DFT results

Q: What does DFT (r2SCAN) give for neutral Ti on the Zr site (Ti_Zr) in ordered Zr0.5Ti0.5Se2 [C2/m] (36-atom supercell, referenced to the pure elements) (remark: doubtful: it includes the strain energy of another functional's geometry)?
A: The formation energy is 0.7 eV.

Q: What does hybrid DFT (HSE06) give for a neutral Pb vacancy defect (Vac_Pb) (site 2 of 2) in Pb3Fe2TaO9 [P-3m1] (30-atom supercell, referenced to the pure elements) (remark: doubtful: it includes the strain energy of another functional's geometry)?
A: The formation energy is 4.2 eV.

Task: estimate the DFT-PBEsol result for neutral Ca on the La site (Ca_La) (site 1 of 2) in La2CaSe4 [P2/m] (28-atom supercell, referenced to the pure elements).
Answer: formation energy 1.8 eV

Q: What does r²SCAN+D3(BJ)-ATM give for neutral Li in an interstitial position (Li_i) in TlHgRbCl6 [P312] (27-atom supercell, referenced to the pure elements)?
A: The formation energy is -2.3 eV.

Task: estimate the SOGGA result for neutral H in an interstitial position (H_i) in ordered Cd0.25Zn0.75Te [P-4m2] (32-atom supercell, referenced to the pure elements) (remark: doubtful: it includes the strain energy of another functional's geometry).
Answer: formation energy 1.6 eV

Q: What does PET-OMat-S (machine-learned potential) give for a neutral C vacancy defect (Vac_C) (next to 4 Mo and 2 W) in Mo5WC3 [Cm] (36-atom supercell, referenced to the pure elements)?
A: The formation energy is 0.5 eV.

Q: What does DFT (r2SCAN) give for a neutral Au vacancy defect (Vac_Au) in Bi6AuPd [R-3] (32-atom supercell, referenced to the pure elements)?
A: The formation energy is 0.7 eV.

Task: estimate the DFT (LDA) result for a neutral Ga interstitial (Ga_i) in ordered Ga0.5Al0.5As0.25Sb0.75 [Cm] (48-atom supercell, referenced to the pure elements) (remark: doubtful: it includes the strain energy of another functional's geometry).
Answer: formation energy 1.3 eV

Task: estimate the SCAN result for a neutral C vacancy (site 1 of 2) in Nb3AlC2N2 [P3m1] (32-atom cell, from the pure elements) (remark: doubtful: it includes the strain energy of another functional's geometry).
Answer: formation energy 0.4 eV

Task: estimate the optB86b-vdW result for a neutral Ru vacancy in V5RuSi2 [P-4m2] (32-atom cell, from the pure elements) (remark: doubtful: it includes the strain energy of another functional's geometry).
Answer: formation energy 3.6 eV

Q: What does DFT (r2SCAN) give for a neutral La interstitial (La_i) in NbLaSr2N4 [Pmn21] (32-atom supercell, referenced to the pure elements) (remark: doubtful)?
A: The formation energy is 3.7 eV.

Q: What does r²SCAN+SOC give for a neutral Te vacancy defect (Vac_Te) (site 1 of 2) in Sc6Ge2PTe3 [C2/m] (36-atom supercell, referenced to the pure elements) (remark: doubtful: it includes the strain energy of another functional's geometry)?
A: The formation energy is 3.8 eV.

Task: estimate the r²SCAN+rVV10 result for a neutral Pb vacancy defect (Vac_Pb) in Pb3Zr5As [P63/mcm] (36-atom supercell, referenced to the pure elements).
Answer: formation energy 3.7 eV

Q: What does MACE-MPA-0 (machine-learned potential) give for a neutral Ta vacancy defect (Vac_Ta) in PtTaS2Se2 [P3m1] (24-atom supercell, referenced to the pure elements) (remark: doubtful: it includes the strain energy of another functional's geometry)?
A: The formation energy is 2.9 eV.

Q: What does r²SCAN+rVV10 give for a neutral Au vacancy defect (Vac_Au) in AuYO2 [R-3m] (28-atom supercell, referenced to the pure elements)?
A: The formation energy is 1.6 eV.

Task: estimate the DFT (r2SCAN) result for a neutral Zn vacancy in Sc2HfZn6 [P6/mmm] (27-atom cell, from the pure elements).
Answer: formation energy 2.0 eV

Q: What does PBEsol+D3 give for a neutral P vacancy defect (Vac_P) in ordered InP0.25As0.25Sb0.5 [P-4m2] (32-atom supercell, referenced to the pure elements) (remark: doubtful: it includes the strain energy of another functional's geometry)?
A: The formation energy is 2.3 eV.

Task: estimate the hybrid DFT (HSE06) result for neutral Co on the Pt site (Co_Pt) in PtCoIr2 [R3m] (36-atom supercell, referenced to the pure elements) (remark: doubtful: it includes the strain energy of another functional's geometry).
Answer: formation energy -0.6 eV

Q: What does DFT (r2SCAN) give for a neutral N vacancy (next to 6 Nb) in Nb5WC2N4 [Imm2] (24-atom cell, from the pure elements)?
A: The formation energy is 4.1 eV.

Q: What does vdW-DF3-opt2 give for a neutral Pb vacancy defect (Vac_Pb) (site 4 of 5) in CdPb5S3Se3 [Pmm2] (24-atom supercell, referenced to the pure elements)?
A: The formation energy is 2.4 eV.

Q: What does DFT-PBEsol give for neutral Pd on the Hf site (Pd_Hf) in InPd6Hf [P4/mmm] (32-atom supercell, referenced to the pure elements)?
A: The formation energy is 4.3 eV.

Task: estimate the DFT (LDA) result for neutral Al on the Pt site (Al_Pt) in Al3NiPtRh [P4mm] (24-atom supercell, referenced to the pure elements) (remark: doubtful: it includes the strain energy of another functional's geometry).
Answer: formation energy 1.9 eV

Task: estimate the PET-OMAD-S (machine-learned potential) result for a neutral Sc vacancy defect (Vac_Sc) (site 1 of 2) in Sc3AsTe2 [C2/c] (36-atom supercell, referenced to the pure elements).
Answer: formation energy 1.6 eV

Task: estimate the PET-OMAD-S (machine-learned potential) result for a neutral Zr vacancy (site 2 of 2) in Zr2Ti3NbN6 [Pmm2] (48-atom cell, from the pure elements).
Answer: formation energy 3.5 eV